Simulation summary

## SnO2 (P42/mnm) with Sb on 3.12% of the Sn sites (8.6×10²⁰ cm⁻³), periodic array of neutral dopants, at the undoped r2SCAN lattice, no spin-orbit coupling
LAK on r2SCAN geometries results
remark: the same calculation in HSE06 missed its lab check
calculated change in E_g on adding as many electrons to the undoped host in jellium: -0.001 eV
absorption-edge upshift ΔE (undoped host + jellium, same electron concentration n): 1.239 eV
optical effective mass m*_opt of the dopant-free host with as many extra electrons and a uniform neutralizing background: 0.381 m₀
unscreened plasma frequency of the undoped host with the same number of electrons in a jellium background: 1.77 eV

## Al adatom on Al₃Nb(110) (D022 structure, Al-terminated), ideal cut, lowest-energy termination
r2SCAN + transition-state theory with r2SCAN vibrations results
remark: this method missed its lab check on pure metals' adatoms
log10 of the defect diffusivity along [1̄10] in cm²/s at 300 °C: -9.2
base-10 logarithm of the surface mass-transport coefficient δD in cm³ s⁻¹ in the [1̄10] direction at 100 °C, stoichiometric material: -29.2
base-10 logarithm of the surface mass-transport coefficient δD in cm³ s⁻¹ in the [1̄10] direction at 300 °C, stoichiometric material: -21.9
base-10 logarithm of the surface mass-transport coefficient δD in cm³ s⁻¹ in the [1̄10] direction at 400 °C, stoichiometric material: -19.9

## hydroxylated (0001) surface of α-Al₂O₃ with a bridging OH density of 15.3 nm⁻², reaction O-H* + O-GaEt2* → (O)2GaEt* + C2H6 (later ligand exchange; following O-H* + GaEt3 → O-GaEt2* + C2H6; the grafted Ga is bonded to one O and one OH of the surface), 1.37 nm² cell
rev-vdW-DF2//r2SCAN+rVV10 results
remark: r2SCAN+rVV10 missed its lab check on barriers
forward activation energy: 1.00 eV
reverse barrier from the adsorbed products: 1.61 eV

## freestanding ZrO₂ membrane with (111) faces and 5 cation layers, derived from the polar oIII polymorph (Pca2_1), polar axis c, with 5 H2O taken up on each face per 46 Å² cell
r2SCAN on r2SCAN+rVV10 geometries results
remark: not checked against measurements; includes the effect of the field from its faces' net charge
slab energy in excess of the bulk crystal and free H₂O at 0 K, divided by the total area of both surfaces: -0.437 J m-2
relative energy ΔE taking the bulk m-phase (P21/c) and isolated H₂O at 0 K as zero: -75.0 meV per cation